Calculated properties

HSE06 on r2SCAN+rVV10 geometries gives a free-standing (100) slab of monoclinic (P21/c) Hf0.5Zr0.5O2 with 6 cation layers (Hf and Zr occupying alternate planes, relaxed in-plane cell vectors, as-cleaved areas used, adsorbate-free) (remark: not checked against measurements) a surface energy γ (mean of both faces) of 1.71 J/m^2, an energy above the bulk monoclinic (P21/c) polymorph of 487.2 meV per cation and a magnitude of the vacuum-level offset between the two faces of 0.00 eV.

LDA on r2SCAN+rVV10 geometries gives a free-standing ZrO2 slab (parent phase: antipolar orthorhombic Pbca, orientation: (010), cation layers: 4) (indices based on a 10.1 × 5.3 × 5.1 Å unit cell, bare surfaces) (remark: not checked against measurements) a surface energy γ (mean of both faces) of 1.76 J/m^2, an energy above the bulk monoclinic (P21/c) polymorph of 730.7 meV per cation, a parent bulk phase energy with the monoclinic (P21/c) bulk set to zero of 26.4 meV per cation and a magnitude of the vacuum-level offset between the two faces of 0.00 eV.

LDA on r2SCAN+rVV10 geometries predicts that a free-standing (011) slab of monoclinic (P21/c) HfO2 with 8 cation layers (O → 2 F substitution, 2 per 37 Å² on each side) (remark: not checked against measurements) has a surface energy γ (mean of both faces, relative to the crystal and free HF and H2O at 0 K) of -0.38 J/m^2, a formation energy relative to bulk monoclinic P21/c and gas-phase HF and H2O at 0 K of -109.4 meV per cation, a substitution energy per O replaced with 2 F, relative to the clean slab, with HF as reactant and H2O as by-product (negative if exothermic) of -2.569 eV and a magnitude of the vacuum-level offset between the two faces of 0.00 eV.